Within r2SCAN+rVV10, a surface Ru atom (bonded to 6 Al and 4 Ru, and to I of the adsorbate; 0.1 Å above the adsorbate-free surface's top heavy atom; one of 2 alike) beside intact adsorbed HI on bare, unpassivated (110) RuAl (coverage 1.00 per nm²) (remark: at best metastable, as a reacted form is lower) is found to have a shortest bond length Ru-Al of 2.57 Å, a longest bond length Ru-Al of 2.65 Å, a shortest bond length Ru-Ru of 2.91 Å, a longest bond length Ru-Ru of 3.05 Å and a bond length Ru-I (to the adsorbate) of 2.72 Å.